Compound; Space group; Functional; Result
tetragonal Al1 Ge3 La2 Zn4; P-4m2; DFT (r2SCAN); atomic volume 19.7 Å^3/atom
trigonal Ba3 S9 U2 V1; P-3m1; r2SCAN+rVV10; mh (∥ ab) 4.0 m0